Calculated properties

[HSE06 hybrid DFT] monoclinic HfY2O5 in P2_1/c: theoretical direct band gap = 5.86 eV, theoretical band gap in the presence of spin-orbit coupling = 5.75 eV, theoretical direct gap Eg,dir with spin-orbit coupling included = 5.86 eV
[HSE06 hybrid DFT] trigonal Mo2AgAcO8 in P-3m1: theoretical direct band gap = 4.84 eV, theoretical band gap in the presence of spin-orbit coupling = 4.75 eV, theoretical direct gap Eg,dir with spin-orbit coupling included = 4.75 eV
[HSE06 hybrid DFT] tetragonal Nb2RaK2O7 in I4/mmm: theoretical direct band gap = 3.00 eV, theoretical band gap in the presence of spin-orbit coupling = 2.51 eV, theoretical direct gap Eg,dir with spin-orbit coupling included = 2.78 eV
[HSE06 hybrid DFT] monoclinic GaOF in P2_1/c: theoretical direct band gap = 5.05 eV, theoretical band gap in the presence of spin-orbit coupling = 4.95 eV
[HSE06 hybrid DFT] Cs3NaAg2Bi2 in Pm: theoretical direct band gap = 1.27 eV, theoretical band gap in the presence of spin-orbit coupling = 0.80 eV, theoretical direct gap Eg,dir with spin-orbit coupling included = 0.99 eV
[HSE06 hybrid DFT] tetragonal RhMg2H5 in P4/nmm: theoretical direct band gap = 2.52 eV, theoretical band gap in the presence of spin-orbit coupling = 1.29 eV
[HSE06 hybrid DFT] Ba2AgTeO6 in I4/m: theoretical direct band gap = 1.61 eV, theoretical band gap in the presence of spin-orbit coupling = 1.51 eV
[HSE06 hybrid DFT] orthorhombic Cu2K3O4 in Cmcm: theoretical direct band gap = 2.19 eV
[HSE06 hybrid DFT] Ba2HfZrSe6 in Fm-3m: theoretical direct band gap = 0.78 eV, theoretical band gap in the presence of spin-orbit coupling = 0.66 eV, theoretical direct gap Eg,dir with spin-orbit coupling included = 0.66 eV
[HSE06 hybrid DFT] monoclinic GdTlK2I6 in C2: theoretical direct band gap = 3.99 eV, theoretical band gap in the presence of spin-orbit coupling = 3.56 eV
[HSE06 hybrid DFT] orthorhombic HgSr2F8 in Immm: theoretical direct band gap = 0.88 eV, theoretical band gap in the presence of spin-orbit coupling = 0.95 eV, theoretical direct gap Eg,dir with spin-orbit coupling included = 1.00 eV
[HSE06 hybrid DFT] orthorhombic CrMg3N3 in Cmcm: theoretical direct band gap = 1.60 eV
[HSE06 hybrid DFT] orthorhombic calcium zirconate in Cmcm: theoretical direct band gap = 4.74 eV, theoretical band gap in the presence of spin-orbit coupling = 4.55 eV
[r2SCAN meta-GGA] orthorhombic RbH3Te in Pnnm: theoretical direct band gap = 1.06 eV, theoretical band gap in the presence of spin-orbit coupling = 0.71 eV
[HSE06 hybrid DFT] Na3NiIn2O6 in C2/m: theoretical direct band gap = 2.20 eV
[r²SCAN+rVV10] triclinic C21H19N3O4 in P1: theoretical direct band gap = 3.22 eV
[r2SCAN meta-GGA] orthorhombic PuSr2O4 in Pbam: theoretical direct band gap = 1.47 eV, theoretical band gap in the presence of spin-orbit coupling = 1.37 eV
[HSE06 hybrid DFT] orthorhombic Tl2RbF3 in Pmc2_1: theoretical direct band gap = 3.42 eV, theoretical band gap in the presence of spin-orbit coupling = 3.08 eV, theoretical direct gap Eg,dir with spin-orbit coupling included = 3.32 eV
[HSE06 hybrid DFT] rhombohedral TlK2AsCl6 in R3: theoretical direct band gap = 2.86 eV, theoretical band gap in the presence of spin-orbit coupling = 2.48 eV, theoretical direct gap Eg,dir with spin-orbit coupling included = 2.48 eV
[r2SCAN meta-GGA] monoclinic TiLaCsO4 in P2_1/m: theoretical direct band gap = 4.89 eV
[HSE06 hybrid DFT] Tl4CeSe4 in C2/m: theoretical direct band gap = 1.49 eV, theoretical band gap in the presence of spin-orbit coupling = 1.05 eV, theoretical direct gap Eg,dir with spin-orbit coupling included = 1.34 eV
[HSE06 hybrid DFT] monoclinic CaSi7N10 in Pc: theoretical direct band gap = 5.22 eV, theoretical band gap in the presence of spin-orbit coupling = 5.10 eV
[HSE06 hybrid DFT] orthorhombic IrNiO4 in Cmmm: theoretical direct band gap = 0.84 eV
[HSE06 hybrid DFT] orthorhombic CuDy2RbSe4 in Cmcm (remark: 4f levels left out): theoretical direct band gap = 1.91 eV
[r²SCAN+rVV10] C18H16 in P21/c: theoretical direct band gap = 3.62 eV
[HSE06 hybrid DFT] orthorhombic ordered RbI0.8Br0.2 in Immm: theoretical direct band gap = 4.91 eV, theoretical band gap in the presence of spin-orbit coupling = 4.59 eV, theoretical direct gap Eg,dir with spin-orbit coupling included = 4.59 eV
[r2SCAN meta-GGA] rhombohedral Zn3PuAs3 in R-3: theoretical direct band gap = 0.14 eV, theoretical band gap in the presence of spin-orbit coupling = 0.20 eV
[HSE06 hybrid DFT] monoclinic TiNaI4 in P2/m: theoretical direct band gap = 2.58 eV, theoretical band gap in the presence of spin-orbit coupling = 2.10 eV
[GW (G0W0 from r²SCAN)] orthorhombic tin dioxide in Pbcn: theoretical direct band gap = 3.47 eV, renormalisation factor Z at the valence-band maximum = 0.77, QP weight at the CBM = 0.84, theoretical band gap in the presence of spin-orbit coupling = 3.48 eV, theoretical direct gap Eg,dir with spin-orbit coupling included = 3.48 eV [lab value: SnO2 (P42/mnm): band gap = 3.6 eV (n-type); SnO2 (phase not stated): band gap = 3.6 eV (macroscopic bulk)]
[HSE06 hybrid DFT] tetragonal Bi2LaO4At in P4/mmm: theoretical direct band gap = 1.68 eV, theoretical band gap in the presence of spin-orbit coupling = 0.51 eV, theoretical direct gap Eg,dir with spin-orbit coupling included = 0.51 eV
[HSE06 hybrid DFT] monoclinic V2CaO4 in P2_1/c: theoretical direct band gap = 2.82 eV [lab value: V2CaO4 (calcium ferrite type, Pnma): optical gap = 0.07 eV (polycrystal, optical conductivity)]
[HSE06 hybrid DFT] hexagonal barium titanate in P6_3/mmc: theoretical direct band gap = 3.32 eV, theoretical band gap in the presence of spin-orbit coupling = 3.31 eV [lab value: BaTiO3 (perovskite, P4mm): band gap = 3.3 eV (approximate); BaTiO3 (tetragonal, P4mm): smallest direct gap = 3.13 eV (single crystal, 298 K, from k^2 extrapolation, optical absorption edge)]